Calculated properties

At the HISS level, Cl on O's site in amorphous In-Zn oxide (In:Zn = 2:1) (remark: a learned potential made the glass; not checked against measurements; the sites that gave a value needn't be typical; some of the neutral vacancies are shallow in r2SCAN, and may ionise in a larger cell) shows a standard deviation over sites of the Fermi level, counted upwards from the conduction band minimum, at which the ion takes two electrons and parts into a neutral O vacancy and a distant ion (charge +1) of 0.20 eV.

According to HISS, chlorine incorporated in place of oxygen in an amorphous In-Ga-O network (In-to-Ga ratio of 1 to 2) (remark: a learned potential made the glass; not checked against measurements) has a standard deviation over sites of the Fermi level, counted upwards from the conduction band minimum, at which the ion takes two electrons and parts into a neutral O vacancy and a distant ion (charge +1) of 0.39 eV.

At the HSE06 level, fluorine incorporated in place of oxygen in an amorphous In-Zn-O network (In-to-Zn ratio of 5 to 1) (remark: a learned potential made the glass; not checked against measurements; the sites that gave a value needn't be typical; some of the neutral vacancies are shallow in r2SCAN, and may ionise in a larger cell) shows a standard deviation over sites of the Fermi level, counted upwards from the conduction band minimum, at which the ion takes two electrons and parts into a neutral O vacancy and a distant ion (charge +1) of 0.42 eV.